| crystal | symmetry | functional | cell volume per atom [Å3/atom] |
|---|---|---|---|
| ordered PbSe₀.₅Te₀.₅ | R3̄m | GFN1-xTB (tight binding) | 28.0 |
| ZnZr2NiIn | Cmmm | SevenNet-l3i5 (machine-learned potential) | 18.5 |